* PdBaF5 [No. 15]: r2SCAN shifted to the HSE06 gap n(589 nm) for E ⊥ bc 1.72, refractive index along the b axis at 589 nm 1.76, refractive index along the c axis at 589 nm 3.04
* BeZn3Te4 [No. 121]: r2SCAN shifted to the HSE06 gap+SOC ordinary refractive index at 589 nm 2.94, refractive index along the c axis at 589 nm 2.93